DFT results

Task: estimate the r2SCAN+rVV10 result for CuPd3O4 (Pmna) (temperature: 300).
Answer: fractional four-phonon contribution to the inverse lifetime of heat-carrying phonons at room temperature from Boltzmann transport theory at the r2SCAN level 9.5 % and phonon mean-free-path at a normalised accumulated thermal conductivity of 0.5 at room temperature (Peierls–Boltzmann equation, r²SCAN) 163.7 nm

Q: What does DFT-r2SCAN give for Mg2Mn3O8 (C2/m) (temperature: 300)?
A: The fractional four-phonon contribution to the inverse lifetime of heat-carrying phonons at room temperature from Boltzmann transport theory at the r2SCAN level is 5.0 % and the phonon mean-free-path at a normalised accumulated thermal conductivity of 0.5 at room temperature (Peierls–Boltzmann equation, r²SCAN) is 53.3 nm.